Computed values

Formula, Space group, Case, observed, Method, Remark, Result
Eu3Tl2, #15, -, -, r2SCAN+rVV10, -, elastic shear modulus 13 GPa; Young's modulus (Y) 35 GPa
WSiO5, #15, -, -, r²SCAN, -, ΔEf -2.55 eV per atom
Rb2Tl2PbO6, #12, -, -, r²SCAN, -, calculated density 7.40 g/cm3; energy above the lowest-energy combination of other phases -8 meV per atom; cohesive energy (E_coh) 3.45 eV per atom
TiGe16Si15S48, #1, -, -, HSE, -, calculated E_gap 2.31 eV
CaB2C6, Cmcm, (001) surface, -, r²SCAN, -, WF 2.43 eV
V16Se15Cl, #42, -, -, r²SCAN, -, ΔEf -1.01 eV per atom
PrPtSi, #109, -, -, r²SCAN, 4f moments left out, magnetic moment 0.00 μ_B/atom
Sr2HfS4, Pbam, -, -, r²SCAN, -, high-frequency relative permittivity 5.39; lowest optical phonon frequency at Γ 20 1/cm; highest zone-centre vibrational frequency including the LO shift 340 1/cm
θ-Ni2Si, #194, -, Ni2Si (Pnma): Young's modulus = 160.88 GPa, r²SCAN, -, elastic shear modulus 68 GPa; Young's modulus (Y) 185 GPa
(111)-oriented Rb2Zn2O3 surface, #12, -, -, r²SCAN, -, E_surf 0.42 J m⁻²
Sr3Ga2O6, #139, -, -, r²SCAN, -, interband spacing to the next-higher band at the electron band edge 1.64 eV; smallest separation ΔE_min to the next band for near-edge hole states 0.08 eV; effective hole mass mh* along the direction of smallest mass 0.83 m₀; energy separation between the VBM and the opposite-spin valence band edge 0.00 eV; energy separation to the next band at the valence band maximum 0.12 eV
HfZr2Se6, P-3m1, -, -, r²SCAN, -, calculated density 5.75 g/cm3; energy above the lowest-energy combination of other phases 1 meV per atom; cohesive energy (E_coh) 5.23 eV per atom
LiSc2O, R-3m, -, -, HSE, -, calculated E_gap 0.00 eV
Cd2SnSiP4, #82, Na substitutional on Cd (Na_Cd), -, "the study of a defect (r2SCAN, against HSE06's band edges, with one trapped carrier's self-interaction removed)", -, mid-gap defect formation energy in the most favourable chemical-potential limit 0.84 eV
CaMgP2O7, P-1, -, -, r2SCAN+U, -, calculated E_gap 6.10 eV
Mg2CdZnSe4, #121, neutral Zn-site vacancy (V_Zn), -, r²SCAN, -, change in total supercell magnetisation on introducing a vacancy 0.00 Bohr magnetons
Zr3GaO, Cmcm, (010) surface, -, r²SCAN, -, WF 3.51 eV
Sr2GeS4, P21/m, -, -, r²SCAN, -, electron DOS mass 1.12 m₀; DOS effective mass md* for holes 1.59 m₀; smallest splitting between the lowest and next conduction bands near the conduction band minimum 0.13 eV; effective electron mass mn* in the direction of lowest mass 0.61 m₀; heaviest principal electron mass 2.04 m₀; abs(Ec↑ − Ec↓) 0.00 eV
BaMn2Si2, #139, elements: metals, -, r²SCAN, -, minimum anti-site pair energy 2.31 eV
Ga4SiC4, #186, -, -, HSE, -, calculated minimum direct band gap 2.78 eV; calculated band gap with SOC 1.67 eV
K2MgSiO4, #29, -, -, r²SCAN, -, electron effective mass 0.46 m₀
(001)-oriented MgNi2O4 surface, #141, -, -, r²SCAN, -, meta-GGA (r2SCAN) adsorption energy for *F 0.943 eV
Sc4Hf3O12, #2, -, -, r²SCAN, -, calculated density 6.83 g/cm3; energy above the lowest-energy combination of other phases 15 meV per atom; cohesive energy (E_coh) 7.46 eV per atom
In8SbAs7, F-43m, interstitial Al, -, a hydrogen-like model (on r2SCAN+rVV10's band mass), a hydrogen-like estimate, "position of the defect's donor level below E_CBM 0.00 eV; ionization energy of the deepest defect level, measured from the nearer band edge 0.03 eV"